First-principles data

CdMg3SeTe3 [Amm2, #38]
functional: PBEsol+D3(BJ)
theoretical band gap: 1.4 eV

LiVCoAl [F-43m, #216], +2.4% (001) biaxial strain
functional: HSE06
theoretical band gap: 0.8 eV

In3Al3As2Sb4 [P3m1, #156]
functional: LDA
theoretical band gap: 0.0 eV

Zn2ZrO4 [Pbam, #55]
functional: LAK
theoretical band gap: 3.5 eV